GGA-PBEsol gives Ni3AlCo2TaTi [#25] a ρ of 9.443 g/cm^3, an average nearest-neighbor distance of 2.488 angstrom, a mean Al–neighbor distance (12 nearest neighbors) of 2.623 angstrom and a mean Ni–neighbor distance (12 nearest neighbors) of 2.582 angstrom.

GGA-PBEsol gives Bi5As3Te6 [Pm] a ρ of 7.858 g/cm^3, an average nearest-neighbor distance of 2.905 angstrom, an a-axis length of 7.430 angstrom, a b-axis lattice constant of 4.281 angstrom, a c-axis length of 13.76 angstrom and an interaxial angle β in the conventional cell of 100.6 degrees.

r²SCAN predicts that PbThI5Br [#9] has a ρ of 5.316 g/cm^3, an average nearest-neighbor distance of 3.031 angstrom, an a-axis length of 7.659 angstrom, a b-axis lattice constant of 13.30 angstrom, a c-axis length of 14.15 angstrom and an interaxial angle β in the conventional cell of 91.29 degrees.

GGA-PBEsol predicts that Hg3AgScY [#1] has a ρ of 10.72 g/cm^3.

r²SCAN predicts that Rb2K2Mg4Bi3Sb [I4mm] has a ρ of 4.401 g/cm^3, an average nearest-neighbor distance of 3.208 angstrom, an a-axis length of 6.947 angstrom, a c-axis length of 17.12 angstrom, a mean Bi–neighbor distance (4 nearest neighbors) of 2.990 angstrom and a mean Sb–neighbor distance (4 nearest neighbors) of 2.942 angstrom.

HSE gives Sr2Ca2SO3 [Imm2] a ρ of 3.798 g/cm^3, an average nearest-neighbor distance of 2.426 angstrom, an a-axis length of 5.241 angstrom, a b-axis lattice constant of 5.412 angstrom, a c-axis length of 10.34 angstrom and a mean O–neighbor distance (6 nearest neighbors) of 2.618 angstrom.

HSE predicts that MgCa3F8 [#221] has a ρ of 3.218 g/cm^3, an average nearest-neighbor distance of 2.260 angstrom, an a-axis length of 5.349 angstrom, a mean Ca–neighbor distance (8 nearest neighbors) of 2.346 angstrom and a mean Mg–neighbor distance (8 nearest neighbors) of 2.231 angstrom.

GGA-PBEsol gives AlPtCoNb [#22] a ρ of 10.91 g/cm^3, an average nearest-neighbor distance of 2.678 angstrom and a mean Nb–neighbor distance (12 nearest neighbors) of 2.726 angstrom.

HSE gives InRbCsBr5 [#47] a ρ of 3.656 g/cm^3, an average nearest-neighbor distance of 2.969 angstrom, an a-axis length of 5.488 angstrom, a b-axis lattice constant of 7.697 angstrom, a c-axis length of 7.878 angstrom and a mean Cs–neighbor distance (10 nearest neighbors) of 3.923 angstrom.

HSE predicts that Cs4PbGe3Sb4 [Cm] has a ρ of 5.233 g/cm^3, an average nearest-neighbor distance of 3.110 angstrom, an a-axis length of 29.13 angstrom, a b-axis lattice constant of 4.339 angstrom, a c-axis length of 7.502 angstrom and an interaxial angle β in the conventional cell of 104.9 degrees.

GGA-PBEsol gives Y2O2Cl5 [#65] a ρ of 2.827 g/cm^3, an average nearest-neighbor distance of 2.434 angstrom, an a-axis length of 8.264 angstrom, a b-axis lattice constant of 13.52 angstrom, a c-axis length of 4.071 angstrom and a mean Y–neighbor distance (2 nearest neighbors) of 2.118 angstrom.

r²SCAN predicts that Ga2Ag2TeSe3 [#42] has a ρ of 5.708 g/cm^3, an average nearest-neighbor distance of 2.515 angstrom, an a-axis length of 7.993 angstrom, a b-axis lattice constant of 8.192 angstrom, a c-axis length of 12.79 angstrom and a mean Te–neighbor distance (4 nearest neighbors) of 2.703 angstrom.

r²SCAN gives Ta2RuCoNi4 [Cmmm] a ρ of 12.70 g/cm^3, an average nearest-neighbor distance of 2.554 angstrom, an a-axis length of 7.268 angstrom, a b-axis lattice constant of 7.534 angstrom, a c-axis length of 3.615 angstrom and a mean Co–neighbor distance (12 nearest neighbors) of 2.578 angstrom.

HSE predicts that Mg6Ca3Sb2PAs3 [#157] has a ρ of 3.430 g/cm^3, an average nearest-neighbor distance of 2.740 angstrom, an a-axis length of 7.684 angstrom, a c-axis length of 7.245 angstrom, a mean P–neighbor distance (4 nearest neighbors) of 2.596 angstrom and a mean Sb–neighbor distance (4 nearest neighbors) of 2.821 angstrom.

r²SCAN predicts that Co4Nb3Ta [#6] has a ρ of 10.20 g/cm^3, an average nearest-neighbor distance of 2.528 angstrom, a mean Ta–neighbor distance (7 nearest neighbors) of 2.569 angstrom and a mean Nb–neighbor distance (7 nearest neighbors) of 2.574 angstrom.

r²SCAN gives In2GaZr5 [#140] a ρ of 7.219 g/cm^3, an average nearest-neighbor distance of 2.868 angstrom, an a-axis length of 11.29 angstrom, a c-axis length of 5.457 angstrom and a mean In–neighbor distance (10 nearest neighbors) of 3.088 angstrom.

r²SCAN gives Y3LaSi4 [#38] a ρ of 4.719 g/cm^3, an average nearest-neighbor distance of 2.746 angstrom, an a-axis length of 6.463 angstrom, a b-axis lattice constant of 4.423 angstrom, a c-axis length of 12.75 angstrom and a mean La–neighbor distance (6 nearest neighbors) of 3.104 angstrom.

r²SCAN predicts that NbPt2 [Fmmm] has a ρ of 16.47 g/cm^3, an average nearest-neighbor distance of 2.749 angstrom and a mean Nb–neighbor distance (10 nearest neighbors) of 2.782 angstrom.

GGA-PBEsol gives HgZnMg2Si4As8 [#6] a ρ of 4.578 g/cm^3, an average nearest-neighbor distance of 2.388 angstrom, an a-axis length of 6.886 angstrom, a b-axis lattice constant of 8.109 angstrom, a c-axis length of 7.003 angstrom and an interaxial angle β in the conventional cell of 107.8 degrees.

r²SCAN gives Ni5Pt4Mn4 [#87] (remark: not the ground state) a ρ of 12.53 g/cm^3, an average nearest-neighbor distance of 2.520 angstrom, an a-axis length of 9.570 angstrom, a c-axis length of 3.744 angstrom and a mean Mn–neighbor distance (12 nearest neighbors) of 2.659 angstrom.

r²SCAN predicts that Mo4W2Si3 [C2] has a ρ of 8.743 g/cm^3, an average nearest-neighbor distance of 2.416 angstrom, an a-axis length of 5.820 angstrom, a b-axis lattice constant of 10.19 angstrom, a c-axis length of 5.354 angstrom and an interaxial angle β in the conventional cell of 90.64 degrees.

GGA-PBEsol gives Ag4K3CsF12 [#89] a ρ of 4.638 g/cm^3, an average nearest-neighbor distance of 2.324 angstrom, an a-axis length of 6.145 angstrom, a c-axis length of 8.627 angstrom, a mean Cs–neighbor distance (12 nearest neighbors) of 3.110 angstrom and a mean K–neighbor distance (12 nearest neighbors) of 3.050 angstrom.

HSE predicts that MgPb2N6Ge6O6 [#148] has a ρ of 4.828 g/cm^3, an average nearest-neighbor distance of 1.826 angstrom, an a-axis length of 8.580 angstrom, a c-axis length of 17.07 angstrom and a mean Pb–neighbor distance (6 nearest neighbors) of 2.736 angstrom.

r²SCAN gives Ni4TiZrHfAsP3 [#6] a ρ of 7.599 g/cm^3, an average nearest-neighbor distance of 2.378 angstrom, an a-axis length of 6.132 angstrom, a b-axis lattice constant of 3.651 angstrom, a c-axis length of 7.029 angstrom and an interaxial angle β in the conventional cell of 90.37 degrees.